First-principles data

Compound; Case; Method; Remark; Result
reaction Ru(dmbd)(CO)3* → Ru(dmbd)(CO)2* + CO* on Ru(10-15) precovered with 5.9 NH per nm²; 1.69 nm² cell, dmbd: 2,3-dimethylbutadiene; harmonic transition-state theory on RPBE//rev-vdW-DF2; "the barrier may be far too high, as the path may not begin at the reactant's lowest pose; the layer rearranges into a higher form than its reference, and a lower one may exist; the search may have missed a lower arrangement of the layer; the barrier may be far too high, as the top wasn't joined to the reactant; no saddle, as the path falls straight to the products; may be too fast, as any rise to the separated fragments isn't counted"; decadic logarithm of the reactive sticking coefficient at 300 °C in the absence of blocking by the layer -6.0
the reaction Ni(dmap)2* → Ni(CH3N(CH3)CH2C(CH3)O)(dmap)* + H* on Ni/Si-terminated NiSi(111) precovered with 2.6 N(CH3)2 per nm²; 1.54 nm² cell, dmap: 1-dimethylamino-2-propoxide; harmonic transition-state theory on r2SCAN+rVV10//rev-vdW-DF2; "the same calculation in rev-vdW-DF2 missed its lab check on clean surfaces' barriers; the layer rearranges into a higher form than its reference, and a lower one may exist; a lower path, on which other bonds change too, may exist; any barrier to entering the layer is left out; may be too fast, as any rise to the separated fragments isn't counted"; decadic logarithm of the reactive sticking coefficient at 300 °C in the absence of blocking by the layer 0.0
decomposition of surface-bound MoCl5 to surface-bound MoCl4 and Cl on Mo(321) with 10.8 coadsorbed NH per nm²; 1.11 nm² cell; harmonic transition-state theory on optB88-vdW//rev-vdW-DF2; "the same calculation in rev-vdW-DF2 missed its lab check on clean surfaces' barriers; the saddle has no imaginary mode on a rigid slab; the layer rearranges into a higher form than its reference, and a lower one may exist; may be too fast, as any rise to the separated fragments isn't counted"; decadic logarithm of the reactive sticking coefficient at 300 °C in the absence of blocking by the layer 0.0
Cl loss from SiH3Cl* to give SiH3* and Cl* on the Si-terminated (10-12) facet of TaSi2 already carrying 6.5 I adatoms per nm²; 1.53 nm² cell; harmonic transition-state theory on r2SCAN+rVV10//rev-vdW-DF2; "the same calculation in rev-vdW-DF2 missed its lab check on clean surfaces' barriers; the barrier may be far too high, as the path may not begin at the reactant's lowest pose; the surface itself rearranges; the search may have missed a lower arrangement of the layer"; decadic logarithm of the reactive sticking coefficient at 300 °C in the absence of blocking by the layer -18.2
reaction Ir(CH2CHCHCH2)(Cp)* → Ir(CH2CHCCH2)(Cp)* + H* on Ir(211) precovered with 7.7 NH per nm²; 1.82 nm² cell; harmonic transition-state theory on rev-vdW-DF2; "this method missed its lab check on clean surfaces' barriers; the barrier may be too high, as the path starts above the reactants' lowest state; any barrier to entering the layer is left out; may be too fast, as any rise to the separated fragments isn't counted"; decadic logarithm of the reactive sticking coefficient at 300 °C in the absence of blocking by the layer 0.0
the reaction Cu(acac)2* → Cu(CH3C(O)CHC(CH2)O)(acac)* + H* on Al-terminated θ-CuAl2(001) precovered with 1.6 CH3CH(CH2)CH3 per nm²; 1.83 nm² cell, acac: acetylacetonate; harmonic transition-state theory on RPBE//rev-vdW-DF2; "the surface itself rearranges; counts from the reactant's rearranged layer; may be too fast, as any rise to the separated fragments isn't counted"; decadic logarithm of the reactive sticking coefficient at 300 °C in the absence of blocking by the layer -0.1
reaction Rh(acac)(cod)* → Rh(cod)* + acac* on Rh(211) precovered with 5.6 Al per nm²; 1.78 nm² cell, acac: acetylacetonate, cod: 1,5-cyclooctadiene; harmonic transition-state theory on r2SCAN+rVV10//rev-vdW-DF2; "the same calculation in rev-vdW-DF2 missed its lab check on clean surfaces' barriers; no saddle was found on the path; the slab's lower magnetic state isn't used; may be too fast, as any rise to the separated fragments isn't counted"; log10 of the reaction probability per gas-surface collision at 300 °C 0.0
H loss from SiH3N(CH3)2* to give SiH2N(CH3)2* and H* on the Si-terminated (110) facet of Mo3Si already carrying 16.3 O adatoms per nm²; 1.35 nm² cell; harmonic transition-state theory on rev-vdW-DF2; "this method missed its lab check on clean surfaces' barriers; the surface itself rearranges; counts from the reactant's rearranged layer; the top may be too high, as its layer is in a higher form than the reactant's; the search may have missed a lower arrangement of the layer; may include a further rebuilding of the surface; any barrier to entering the layer is left out; may be too fast, as any rise to the separated fragments isn't counted"; decadic logarithm of the reactive sticking coefficient at 300 °C in the absence of blocking by the layer 0.0